Q: What does r²SCAN+rVV10 give for an N atom (bonded to N and O, and to Ta of the surface) of intact adsorbed N2O on clean cubic TaN(100) in a distorted geometry (areal coverage of 0.65 per square nanometer) (remark: the thin slab distorts; the surface is metastable, as it has a lower form; at best metastable, as a reacted form is lower)?
A: The bond distance R(N–N) is 1.37 Å, the bonded N–O distance is 1.47 Å, the d(N–Ta_surf) is 2.05 Å and the vertical distance above the highest heavy atom of the adsorbate-free surface is 1.4 Å.

Task: estimate the HSE06 on r²SCAN geometries result for a Zn atom (bonded to 4 O; 3.01 Å from the defect) at an O vacancy holding two H (charge 0; as two H on metals; the missing O was bonded to 1 In and 3 Zn; nearest metals Zn at 1.9 Å, In at 2.0 Å, Zn at 2.1 Å, Zn at 2.9 Å and Zn at 3.1 Å) in low-density amorphous InGaZnO4 (4.75 g/cm³) (remark: such values missed their lab check; a learned potential made the glass).
Answer: QCC C_Q for Zn-67 9.2 MHz